DFT results

r²SCAN-D4//PBE0-D3(BJ) run on gas-phase reaction Mo2O2F8 → 2 MoOF4 (remark: not checked against measurements) finished: dissociation enthalpy at 298 K = 53.6 kJ/mol
CCSD(T)//PBE0-D3(BJ) run on gas-phase reaction [ZnMe(OiPr)]2 → 2 ZnMe(OiPr) (remark: not checked against measurements) finished: dissociation enthalpy at 298 K = 171.4 kJ/mol